DFT (r2SCAN) gives Ge2Si (Cmcm) a formation enthalpy of 0.0 eV atom⁻¹.
DFT (r2SCAN) gives NaAgF2 (P63/mmc) a formation enthalpy of -2.1 eV atom⁻¹.
DFT (r2SCAN) gives Ti2N2Se (P63/mmc, No. 194) a formation enthalpy of -1.5 eV atom⁻¹.
r2SCAN+rVV10 gives AlGeBi (I41md, No. 109) a formation enthalpy of 0.1 eV atom⁻¹.
hybrid DFT (HSE06) predicts that Al2MnLa2SrO9 (I4/mmm, No. 139) has a formation enthalpy of -3.1 eV atom⁻¹.
r2SCAN+rVV10 predicts that SiSe3 (Cmce, No. 64) has a formation enthalpy of -0.4 eV atom⁻¹.
DFT (r2SCAN) predicts that RuTiO4 (P21/c, No. 14) has a formation enthalpy of -2.2 eV atom⁻¹.
r2SCAN+U gives MoCrO4 (I41md, No. 109) a formation enthalpy of -2.2 eV atom⁻¹.
DFT (r2SCAN) predicts that WZn3O5 (P-62m, No. 189) has a formation enthalpy of -1.5 eV atom⁻¹.
r2SCAN+U predicts that TiO2 (P-31m, No. 162) has a formation enthalpy of -3.2 eV atom⁻¹. Measurements on TiO2 (phase not stated) find a formation enthalpy of -944 kJ/mol (298 K).
DFT (r2SCAN) gives LiMgNi2Ti8N12 (C2/m) a formation enthalpy of -1.4 eV atom⁻¹.
r2SCANh gives half-Heusler NiZrSi a formation enthalpy of -0.9 eV atom⁻¹.
DFT (r2SCAN) predicts that BaSrY2S5 (P21/m) has a formation enthalpy of -2.5 eV atom⁻¹.
DFT (r2SCAN) gives Fe5Y2Li3Te10 (C2/m, No. 12) a formation enthalpy of -0.6 eV atom⁻¹.
DFT (r2SCAN) predicts that NbGe6 (I222) has a formation enthalpy of 0.0 eV atom⁻¹.
HSEsol predicts that Ag2LiF6 (C2/c, No. 15) has a formation enthalpy of -1.5 eV atom⁻¹.
r2SCAN+rVV10 gives ZrMnP2S (Cmmm) a formation enthalpy of -0.9 eV atom⁻¹.
DFT (r2SCAN) gives HfCoYN3 (R3m, No. 160) a formation enthalpy of -1.3 eV atom⁻¹.
r2SCAN+U predicts that WBiO4 (P21/c, No. 14) has a formation enthalpy of -1.9 eV atom⁻¹.
DFT (r2SCAN) predicts that Mn3Ni (P4/mmm) has a formation enthalpy of -0.1 eV atom⁻¹.
r2SCAN+rVV10 gives InBi3Se6 (P21/m, No. 11) a formation enthalpy of -0.5 eV atom⁻¹.
r2SCAN+rVV10 gives Mn5S8 (P-4, No. 81) a formation enthalpy of -0.7 eV atom⁻¹.
r2SCAN+rVV10 gives MgLa2Te4 (Fd-3m, No. 227) a formation enthalpy of -1.5 eV atom⁻¹.
DFT (r2SCAN) predicts that Si16C16HCl (P3m1, No. 156) has a formation enthalpy of -0.3 eV atom⁻¹.
DFT (r2SCAN) gives Au3Ag4Ca3 (Pnma, No. 62) a formation enthalpy of -0.5 eV atom⁻¹.
DFT (r2SCAN) predicts that Co4Ge (I4/m) has a formation enthalpy of 0.0 eV atom⁻¹.
r2SCAN+rVV10 predicts that Al2Co3 (I4/mmm, No. 139) has a formation enthalpy of -0.4 eV atom⁻¹.
r2SCAN+U predicts that BaSrTiF6 (P2/c) has a formation enthalpy of -3.9 eV atom⁻¹.
DFT (r2SCAN) gives Ga3BaSbO5 (P1, No. 1) a formation enthalpy of -2.0 eV atom⁻¹.
r2SCAN+U+rVV10 predicts that MnAgSbO4F2 (P-1, No. 2) has a formation enthalpy of -1.7 eV atom⁻¹.
DFT (r2SCAN) gives Zn2InAsN4 (Pc) a formation enthalpy of -0.1 eV atom⁻¹.
r2SCAN+U predicts that VCu3O3 (P-3, No. 147) has a formation enthalpy of -1.2 eV atom⁻¹.